Ca2 Mg1 S3 (P3̄m1) | SCAN | calculated direct gap Eg,dir: 3.822 eV
O3 Sr1 Zr1 (Pnma), +2% biaxial strain parallel to (001) | GAM | calculated direct gap Eg,dir: 3.638 eV
Mo1 S4 Zr1 (Pmmn), uniaxial [100] strain of +2.4% | r²SCAN+D3(BJ) (remark: without LO-TO splitting) | maximum zone-center phonon frequency (no LO-TO splitting): 387 cm^-1
Ag1 Cu3 Ge2 S4 Te2 (P1) | SG4 | cell volume per atom: 21 Å³ per atom
ordered In₀.₇₅Al₀.₂₅N (Cm), with the lattice vectors of Ga₃AlN₄ | hybrid DFT (HSE06) | calculated direct gap Eg,dir: 0.705 eV
CdHg4SSe4 (Imm2) | DFT (r2SCAN) (remark: without LO-TO splitting) | maximum zone-center phonon frequency (no LO-TO splitting): 232 cm^-1
Ba2MgAu (P3m1) | DFT (LDA) (remark: doubtful) | mean Fermi velocity ⟨vF⟩: 2.298 10⁵ m/s
SrCa2SSe2 (Immm) | DFT (r2SCAN) | orientationally averaged effective hole mass (harmonic average): 0.506 mₑ
Cl6 Hg1 Sn1 (R3̄) | hybrid DFT (HSE06) | cell volume per atom: 26 Å³ per atom
In1 O8 W2 Y1 (P3̄m1) | DFT (r2SCAN) (remark: doubtful) | effective mass of electrons: 1.27 mₑ
Mo1 Pt3 (P4/mmm) | DFT-PBEsol (remark: doubtful) | electrical resistivity at 300 K: 9 μΩ-cm
CsLiSe (P-6m2) | DFT-PBEsol | a-axis length: 4.418 Å | length of lattice vector c: 5.295 Å | density: 4.059 g/cm3 | average nearest-neighbor distance ⟨dNN⟩: 2.926 Å
LaScGa2 (P4/mmm) | HISS | calculated Eg: 0.0 eV
S6 Si2 Ti1 (P3̄1m) | vdW-DF2 | mean density of states in a window of roughly ±0.2 eV centred on EF: 0.185 states/eV per atom | Hill-averaged shear modulus GH: 49.02 GPa | Hill Young's modulus EH: 123.2 GPa | single-crystal elastic constant C11: 154.1 GPa | single-crystal elastic constant C12: 55.94 GPa | single-crystal elastic constant C13: 52.13 GPa
BaSr2CaO4 (P4/mmm) | DFT (r2SCAN) | density: 4.911 g/cm3 | average nearest-neighbor distance ⟨dNN⟩: 2.601 Å | a-axis length: 5.202 Å | length of lattice vector c: 5.206 Å | Sr–neighbour distance averaged over the 6 closest atoms: 2.602 Å | Ca–neighbour distance averaged over the 6 closest atoms: 2.602 Å
Al1 P1 S2 Se1 Te1 (P1), (1+1) SL | DFT (r2SCAN) | average high-frequency dielectric constant: 5.894 | static refractive index n(0) averaged over directions: 2.428
Ba1 I1 Se1 (Immm) | DFT-PBEsol | Hill-averaged shear modulus GH: 7.03 GPa | Hill Young's modulus EH: 18.86 GPa | Voigt-Reuss-Hill Poisson ratio ν_VRH: 0.341 | vL (polycrystal): 2.455 km/s | vt (polycrystal): 1.205 km/s
Nb3 O8 W1 (Pm3̄m), uniaxial [111] strain of +0.8% | vdW-DF-cx | mean density of states in a window of roughly ±0.4 eV centred on EF: 1.068 states/eV per atom | total energy per atom referenced to zero strain: 0.210 meV per atom | uniaxial stress (+ tensile, − compressive): 1.098 GPa
Nb2S5 (C2/c) | r²SCAN+D3(BJ) | effective mass of electrons: 0.23 mₑ
LaRhBN (P4/nmm) | DFT-PBEsol | formation enthalpy: -1.2 eV/atom
Ag1 Au1 F6 (R3̄) | DFT (r2SCAN) (remark: without LO-TO splitting) | maximum zone-center phonon frequency (no LO-TO splitting): 582 cm^-1
Co1 Ge1 Si1 (F4̄3m) | N12 | cell volume per atom: 13 Å³ per atom
Hf2Sn2SeS (P4mm) | DFT (LDA) | lowest Γ-point phonon frequency excluding acoustic modes (imaginary reported as negative): 67.37 cm^-1
As1 Mo1 (P6̄m2) | vdW-DF-cx | lowest Γ-point phonon frequency excluding acoustic modes (imaginary reported as negative): 282.7 cm^-1
Cu3 Ta1 (P6₃/mmc) | hybrid DFT (HSE06) | calculated Eg: 0.0 eV
Cd1 Pb1 Se4 Sn2 (P2/m) | GAM | lowest Γ-point phonon frequency excluding acoustic modes (imaginary reported as negative): -61.44 cm^-1
Nb1 O4 Sn1 (P2₁3) | CHGNet 0.3.0 (machine-learned potential) (remark: without LO-TO splitting) | maximum zone-center phonon frequency (no LO-TO splitting): 852 cm^-1
Cu2AgZn (P4mm) | PET-MAD-S 1.6 (machine-learned potential) | cell volume per atom: 13 Å³ per atom
Co3 Pt1 Ru2 V2 (Fmmm) | SevenNet-l3i5 (machine-learned potential) | Hill-averaged shear modulus GH: 81.99 GPa | Hill Young's modulus EH: 222.1 GPa | highest Γ-point phonon frequency of the simulation cell: 282.3 cm^-1 | ΔH_mix relative to VRuPt₂ (P4/mmm) and VRuCo₂ (P4/mmm): 7.430 meV per atom | Voigt-Reuss-Hill Poisson ratio ν_VRH: 0.354 | vL (polycrystal): 5.736 km/s
Ir1 Pt1 Sn4 (P4/mmm), +1.6% equibiaxial strain in (001), other strain components zero | SG4 | total energy per atom referenced to zero strain: 9.267 meV per atom | mean in-plane stress σ∥ (positive = tensile): 4.175 GPa
Mo2 Nb1 W1 (Ama2) | AM05 | calculated Eg: 0.0 eV
Cs2Al2As2S (C2/m), at 2 GPa | DFT (r2SCAN) | lowest Γ-point phonon frequency excluding acoustic modes (imaginary reported as negative): 56.99 cm^-1